Formula; Case; Functional; Remark; Quadrupole coupling C_Q of ¹⁷O [MHz]
a-InGaZnO4; "O atom (bonded to 1 In and 2 Ga; 3.23 Å from the defect) at an O vacancy holding one H (charge +1; as H on metal; the missing O was bonded to 2 In and 1 Zn; nearest metals In at 2.0 Å, In at 2.2 Å, Zn at 2.6 Å, Ga at 3.4 Å and Ga at 3.6 Å)"; LAK on r2SCAN geometries; "such values missed their lab check; a learned potential made the glass; includes a lasting rearrangement of the glass"; 4.98